First-principles data

At the QSGW with the vertex level, C₂F₄ in P2₁/c, monoclinic shows a minimum vertical gap E_g,dir at the vertex-corrected QSGW level of 9.90 eV and an E_g (QSGW with vertex corrections) of 9.90 eV.